Q: What does r2SCAN give for Ba2HgO3 [#62]?
A: The cell volume per atom is 19 Å³/atom.

Task: estimate the r²SCAN, harmonic result for NaScW2O8 [#15].
Answer: r2SCAN frequency of the lowest optical mode at Γ (negative values denote imaginary frequencies) 43 cm-1, maximum Γ-point phonon frequency ω_max (r²SCAN, no non-analytic term correction) 942 cm-1, softest cell-doubling zone-boundary phonon in r2SCAN (imaginary frequencies given as negative) -30 cm-1, largest imaginary phonon frequency (r2SCAN, given as negative, 0 if none) -30 cm-1 and phonon cutoff frequency from r2SCAN 960 cm-1

Task: estimate the r²SCAN+D4 result for PSCl3 [#62].
Answer: ρ 1.82 g/cc and E_hull (compound itself excluded from the hull) 13 meV per atom

Task: estimate the r2SCAN result for Cs2CaThO4 [Pnnm].
Answer: cell volume per atom 20 Å³/atom